Computed values

Within GFN1-xTB (tight binding), SiGe (Pm) is found to have a calculated E_gap (HOMO-LUMO) of 0.079 eV. Within PBE+D3, Al₂Zn(001) surface (Immm) (film thickness 8.5 Å) is found to have a N(E) within ~0.2 eV of EF of 0.355 states/eV per atom.